DFT results

formula  symmetry  system  method  result
B3N2P(010) surface  Cm  5.3 Å film  DFT-PBE  average nearest-neighbor distance 1.464 angstrom; distance between the top and bottom atomic planes of the slab 4.388 angstrom; smallest interatomic separation 1.286 angstrom
HfPtSi(001) surface  Pnma  7.6 Å film  DFT-PBE  average nearest-neighbor distance 2.565 angstrom; distance between the top and bottom atomic planes of the slab 6.122 angstrom; smallest interatomic separation 2.448 angstrom
ZrHfN2(110) surface  P4/mmm  9.0 Å film  DFT-PBEsol  average nearest-neighbor distance 2.197 angstrom; distance between the top and bottom atomic planes of the slab 6.942 angstrom; smallest interatomic separation 2.118 angstrom
stishovite (SiO2)  P42/mnm  (001) surface, 6.7 Å film  DFT-PBEsol  average nearest-neighbor distance 1.715 angstrom; distance between the top and bottom atomic planes of the slab 5.635 angstrom; smallest interatomic separation 1.669 angstrom
Fe2PCl  P4mm  ultrathin sheet, 1 layer  rev-vdW-DF2  average nearest-neighbor distance 2.328 angstrom; vertical distance between the top and bottom atoms 3.256 angstrom; a-axis lattice constant 3.422 angstrom
InI (indium(I) iodide)  Cmcm  (010) surface, 6.2 Å film  DFT-r2SCAN  average nearest-neighbor distance 3.191 angstrom; distance between the top and bottom atomic planes of the slab 3.642 angstrom; smallest interatomic separation 3.191 angstrom
SnIrO4  I41md  (110) surface, 6.9 Å film  DFT-PBEsol  average nearest-neighbor distance 1.967 angstrom; distance between the top and bottom atomic planes of the slab 6.822 angstrom; smallest interatomic separation 1.914 angstrom
NaKCl2(11-20) surface  R-3m  10.6 Å film  DFT-PBE  average nearest-neighbor distance 2.855 angstrom; distance between the top and bottom atomic planes of the slab 8.748 angstrom; smallest interatomic separation 2.699 angstrom